HSE06 ΔSCF on r2SCAN geometries gives an O atom (neighbours Ga at 1.89 Å (which has 4 O), Ga at 1.97 Å (4 O), In at 2.20 Å (5 O); 1.97 Å from the defect) at an O vacancy (charge +2; the missing O was bonded to 1 In and 2 Ga; nearest metals Ga at 2.0 Å, In at 2.0 Å, Ga at 3.0 Å, Ga at 3.1 Å and Ga at 3.5 Å) in a-In–Ga–Zn–O with cation ratio In:Ga:Zn = 2:3:1 (remark: not checked against measurements; a learned potential made the glass; without the cell's charged background, about 0.2 eV higher per unit of positive charge) an EB(O 1s) − ⟨EB(O 1s, defect-free film)⟩ of 0.70 eV.
LAK ΔSCF on r2SCAN geometries gives a hydroxyl's O at interstitial H (charge -1; with two electrons trapped on metals) in amorphous In-Ga oxide (In:Ga = 1:5) (remark: a learned potential made the glass; without the cell's charged background, about 0.2 eV higher per unit of positive charge; some sites may ionize in a larger cell; some sites aren't minima in HSE06; most sites include a lasting rearrangement of the glass; most sites are probably less stable than at charge +1) a mean O 1s binding-energy shift of the 3 sites coordinated by 1 In and 2 Ga, referenced to the mean for O in the defect-free film of 1.42 eV.
PBEsol ΔSCF on r2SCAN+rVV10 geometries gives an O atom (in O2Ru; bonded to Ru, and to 2 Si of the surface) of reacted RuO4 (split into ORu (on Si) and 3 × O (on Si)) on silicon (100) surface (2×1) whose dimers each carry one hydrogen atom and one NH₂ group, with all the groups on the same side of the row (coverage 0.85 × 10¹⁴ cm⁻²) (remark: not checked against measurements; other products may be lower) an O 1s binding energy shift relative to O bonded to Ru in gas-phase RuO₄ of -3.67 eV.
PBEsol ΔSCF on HSE06 geometries gives an O atom (bonded to 3 Al at 1.77 to 1.83 Å; 1.9 Å from the defect's centre; 3.2 Å into the amorphous Al2O3 from the interface) at an O vacancy (charge +2; 4.2 Å into the amorphous Al2O3 from the interface) in a stack of a-ZrO₂-coated a-Al₂O₃ (remark: atoms' shifts narrowly missed their lab check; one small model of the interface; includes a wider rearrangement of the stack) an O 1s core-level shift relative to the same atom in the defect-free structure of 0.41 eV, a contribution of initial-state effects to the oxygen 1s XPS shift compared with the same atom without the defect of 0.43 eV and a final-state contribution to the O 1s core-level shift relative to the same atom without the defect of -0.02 eV.
LAK ΔSCF on r2SCAN geometries gives an O atom (of a hydroxyl; neighbours Ga at 1.90 Å (which has 4 O), Ga at 2.01 Å (5 O); H at 1.001 Å; 1.0 Å from the defect) at interstitial H (charge -1; as a hydroxyl; nearest metals Ga at 2.3 Å, Ga at 2.4 Å, Ga at 2.6 Å, Zn at 2.7 Å and Ga at 3.1 Å) in amorphous Ga-Zn oxide (Ga:Zn = 5:1) (remark: a learned potential made the glass; metals trap two of the electrons; without the cell's charged background, about 0.2 eV higher per unit of positive charge) an EB(O 1s) − ⟨EB(O 1s, defect-free film)⟩ of 0.75 eV.
LAK ΔSCF on r2SCAN geometries gives an O atom (neighbours Ga at 1.89 Å (which has 4 O), Ga at 1.89 Å (4 O), In at 2.21 Å (5 O); 2.49 Å from the defect) at interstitial H (charge -1; as H on metal; nearest metals In at 1.7 Å, Ga at 2.4 Å, Ga at 2.9 Å, In at 2.9 Å and In at 3.2 Å) in a-In–Ga–Zn–O with cation ratio In:Ga:Zn = 3:1:1 (remark: not checked against measurements; a learned potential made the glass; usually not the lowest form at this charge; without the cell's charged background, about 0.2 eV higher per unit of positive charge) an EB(O 1s) − ⟨EB(O 1s, defect-free film)⟩ of 0.25 eV.
HSE06 ΔSCF on r2SCAN geometries predicts that an O atom (of a hydroxyl; neighbours Zn at 2.06 Å (which has 4 O), Zn at 2.07 Å (4 O), In at 2.27 Å (5 O); H at 0.967 Å; 0.97 Å from the defect) at an O vacancy holding two H (charge +2; as one H on metal and a hydroxyl; the missing O was bonded to 3 In and 1 Zn; nearest metals In at 2.1 Å, In at 2.1 Å, Zn at 2.5 Å, In at 2.6 Å and Zn at 3.2 Å) in a-In–Ga–Zn–O with cation ratio In:Ga:Zn = 2:1:3 (remark: a learned potential made the glass; without the cell's charged background, about 0.2 eV higher per unit of positive charge) has an EB(O 1s) − ⟨EB(O 1s, defect-free film)⟩ of 1.91 eV.
PBEsol ΔSCF on HSE06 geometries predicts that an O atom (bonded to 1 H at 0.98 Å and 2 Si at 1.73 to 1.86 Å; bonded to the added H; 0.8 Å into the amorphous SiO2 from the Si/SiO2 interface at the channel's lower face) at interstitial H (charge +1; 1.5 Å into the amorphous SiO2 from the Si/SiO2 interface at the channel's lower face) in a stack of HfO₂/SiO₂ gate stack on Si(110) (remark: atoms' shifts narrowly missed their lab check; one small model of the interface) has a shift in the oxygen 1s binding energy from its average in the interior of the amorphous SiO₂ on the channel's upper face in the structure without the defect of 2.14 eV, an O 1s initial-state shift relative to the mean line in the amorphous SiO₂ atop the channel, without the defect of 2.65 eV and a final-state (core-hole screening) term of the O 1s binding-energy shift relative to the average line in the amorphous SiO₂ on the channel's top face without the defect of -0.51 eV.